{"formula": "Rb2NaMnF6", "sg": "I4/mmm", "xc": "PBEsol+DMFT", "largest long-lived d-shell local moment in the paramagnetic state [μ_B]": 3.914, "maximum short-time (τ = 0) d-shell moment [μ_B]": 3.962}
{"formula": "Li3LaNb4O12", "sg": "Im-3", "case": "Bi substituting for Nb, 1 in 8", "xc": "GGA-PBEsol", "density of states within about 0.4 eV of the Fermi energy [states/eV per atom]": 0.113}
{"formula": "tetragonal manganese aluminum", "sg": "P4/mmm", "case": "gallium atom occupying an aluminum lattice site, doped with 5% gallium", "xc": "PBEsol+DMFT", "largest long-lived d-shell local moment in the paramagnetic state [μ_B]": 2.291, "maximum short-time (τ = 0) d-shell moment [μ_B]": 2.784}
{"formula": "tetragonal PtFeSc2 (110) surface", "sg": "P4/mmm", "case": "9.0 Å slab", "xc": "r²SCAN", "⟨dNN⟩ [Å]": 2.640, "film thickness t from the outermost nuclear positions [Å]": 7.405, "shortest interatomic distance [Å]": 2.582}